First-principles data

- Mo4Ir2PtAg (space group No. 25), +1.5% isotropic strain within the (001) plane: SevenNet-0 (machine-learned potential) E_strain 6.638 meV/atom, average in-plane stress (σxx + σyy)/2 (tensile > 0) 4.550 GPa
- Ti3ZrS8 (space group R-3m): LDA (remark: doubtful: it includes the strain energy of another functional's geometry) enthalpy of formation -1.6 eV per atom
- Ge2H4O2SSe (space group No. 7): HSE06+D3 calculated direct band gap 3.773 eV, mh* (harmonic average over directions) 1.040 m₀
- Hf2WS2Se4 (space group No. 8): rev-vdW-DF2 mean atomic volume 22 Å3/atom